DFT results

Compound & Space group & Theory & Remark & Average electron effective mass [m_e] \\
\hline
SnHg₃ZnS₅ & R3m, #160 & PBEsol & - & 0.07 \\
Ba3RaPd2O6 & C2 & r²SCAN+rVV10 & doubtful: the gap is so narrow that the bands may be inverted & 0.46 \\
Ge3Se2Te & P21/m & WC & doubtful & 0.23 \\
In₄GeO₈ & C2/m, #12 & r²SCAN & - & 0.23 \\